DFT results

Within r2SCAN+SOC, Ta₂Se₃ in P2₁/m (biaxial ε∥ = -3%, (010) plane) is found to have a volume of 19.6 Å³ per atom.
Within r2SCAN+rVV10, Y₂ZrInN in P4/mmm is found to have a volume of 20.7 Å³ per atom.